DD-PBE0 on HSE06 geometries predicts that substitutional Mg on the Zr site adjacent to substitutional N on the O site in monoclinic O2Zr [#14] (charge +2, spin 1/2, on the O site with 3 Zr at a mean 2.09 Å, about C1 symmetry, nucleus: Zr with 7 O at 2.04 to 2.47 Å, 3.54 Å from the atom with the most spin) (remark: the isotropic part lacks core polarization) has an anisotropic component (A∥ − A_iso)/2 of the ⁹¹Zr hyperfine tensor of -0.98 MHz.
r²SCAN gives Sn substituting for Cu at the Σ5 (310)[001] symmetric tilt grain boundary in θ-CuAl2 (1.1 solutes per nm² of boundary) (remark: may include another fault beside the boundary) a d_min(Sn-Cu) of 2.44 Å, a d_min(Sn-Al) of 2.70 Å, a Sn solute Bader net charge of -0.98 e and an expansion normal to the boundary relative to the clean boundary of 0.12 Å.